Simulation summary

PBEsol on r2SCAN+rVV10 geometries gives a 180° domain wall on (100) in tetragonal BaTiO3 containing an O vacancy (under SrTiO3 epitaxial constraint on a and b, charge state +2, defect at (0.5, 0, 0.5) in paraelectric-cell coordinates, wall area per defect 65 Å², wall advancing as a flat plane) (remark: not checked against measurements; uncorrected for its images' field, which can attract the wall) a barrier to the wall stepping through the defect in the more favorable direction of 0.310 eV, an energy barrier for the DW to step through the point defect, hard direction of motion of 0.310 eV, an overall energy barrier for the domain wall to pass the defect, easier direction of 0.312 eV and a highest overall energy barrier for domain-wall motion past the defect in the harder direction of 0.313 eV.
HSE gives Mn on Hf's site in monoclinic HfO2 (P21/c) (charge +1, spin 2, about C1 symmetry, nucleus: Hf with 7 O at 2.04 to 2.22 Å, 3.1 Å from the atom with the most spin) (remark: the ground state is unsure) a N↑ − N↓ in the atom's Voronoi cell of 0.003 electrons, a s-projected spin magnetization within the atom's PAW sphere of 0.001 electrons and an integrated d spin density inside the atomic PAW sphere of 0.002 electrons.